Simulation summary

crystal, symmetry, case, method, remark, result, measured
As1 Ni1 Sc2, Amm2, -, r2SCAN, -, bulk modulus B0 110 GPa, -
K1 Sb8 Ti6, P6/mmm, -, r2SCAN+rVV10, -, formation energy ΔEcp relative to the most competing phases 54 meV per atom; DOS at the Fermi level 0.53 per eV per atom, -
CdZn2Sn3N6, P21, -, HSE06, -, computed bandgap energy 1.01 eV, -
Mg1 O6 Sn2 Sr1, P42/nmc, -, r2SCAN+rVV10, -, volume per atom 12.1 Å^3/atom, -
BaSO4, Pnma, (110) surface, PBEsol, perhaps lowered by a distortion, surface energy per unit area 0.42 J m⁻², -
KSc3O5, C2/m, -, r2SCAN+rVV10, -, formation energy per atom -3.46 eV per atom, -
MgSeO4·2H2O, I-43d, -, HSE06, -, computed bandgap energy 6.09 eV, -
Al1 B2 Ga1 O6, R-3, -, r2SCAN+rVV10, -, bulk modulus B0 226 GPa, -
(0001) Hf5 Hg4 N4 surface, R-3m, -, r2SCAN, "on (0001), next to Hg", r2SCAN final-state (FS) energy of H2 split into neighbouring adsorbates 1.45 eV, -
TlAgMgHgSe4, I-4, (102) surface, r2SCAN, -, surface energy per unit area 0.32 J m⁻², -
FeRuIrGe, F-43m, (111) surface, r2SCAN, -, surface energy per unit area 2.09 J m⁻², -
(0001) F6 Ti1 Tl2 surface, P-3m1, -, PBEsol, -, surface energy per unit area 0.10 J m⁻², -
B20 manganese monogermanide, -, -, r2SCAN, -, volume per atom 14.4 Å^3/atom, -
silicon nitride, R3, -, r2SCAN, -, bulk modulus B0 175 GPa, Si3N4 (phase not stated): bulk modulus = 235 GPa (ceramic)
Li2MgHfZrN4, P2/c, start: r²SCAN, GW (G0W0@r2SCAN), -, computed bandgap energy 2.59 eV, -
Eu2 N1 Ni1, Cmcm, -, r2SCAN, -, bulk modulus B0 64 GPa, -